AlGaNAs (space group Pmm2) / revPBE+D3(BJ) / energy of mixing ΔE_mix (reference states: Ga2NAs and Al2NAs, both in space group P-4m2) -2.710 meV per atom